First-principles data

Au₃CdSn in P3m1, #156 was studied in DFT (PBEsol), where its density of electronic states g(E) within roughly 0.4 eV on either side of the Fermi level equals 0.302 states/eV per atom.